First-principles data

the gas-phase ligand exchange YCp3 + AlH3 → YHCp2 + AlH2Cp by ωB97X-D3(BJ) -> length of the newly formed Y–H bond in the first product 2.01 Å, Mayer bond order (MBO) of the newly formed Y–H bond in the first product 0.95, Y Hirshfeld charge (first product) 0.54 e, length of the new aluminum–carbon bond in the second reaction product 2.23 Å, Mayer bond order of the new Al-C bond in the second product 1.88, Hirshfeld partial charge q(Al) in the second product 0.40 e